- CuAl3Se (space group R-3m, No. 166): GGA-PBEsol bulk modulus B 36 GPa
- ordered In0.5Ga0.5S (space group P63mc, No. 186): r2SCAN+rVV10 bulk modulus B 33 GPa
- VO(PO4) (space group Imm2): r²SCAN bulk modulus B 60 GPa
- K2PdP2 (space group Cmcm): r2SCAN+rVV10 bulk modulus B 28 GPa
- Cs2NaPt3IrTe6 (space group R-3m, No. 166): r2SCAN+rVV10 bulk modulus B 36 GPa
- KBaBi (space group P63/mmc, No. 194): r²SCAN bulk modulus B 22 GPa
- BaAlGe (space group P-6m2, No. 187): r²SCAN bulk modulus B 48 GPa
- CaPt2AuO6 (space group Cmmm, No. 65): r²SCAN bulk modulus B 192 GPa
- Zr6CCl12 (space group R-3, No. 148): r²SCAN bulk modulus B 28 GPa
- Na12Sr4Cd4GeTe12 (space group I23, No. 197): r²SCAN bulk modulus B 24 GPa
- Sc4PdAu5 (space group P4/mmm, No. 123): r²SCAN bulk modulus B 123 GPa
- Zn5Ga12O2N14 (space group Imm2, No. 44): r²SCAN bulk modulus B 105 GPa